First-principles data

| formula | method | mass density [g/cm3] | N(EF) [per eV per atom] |
|---|---|---|---|
| L12 AgCu₃ | revTPSS | 9.79 | 0.30 |